DFT results

GGA-PBEsol run on MgCd2Sc6In3 (C2/m) (remark: doubtful: the cell and its end members may not have kept one structure) finished: energy of mixing from MgSc2In and CdSc2In in the P4/mmm structure = 0.767 meV/atom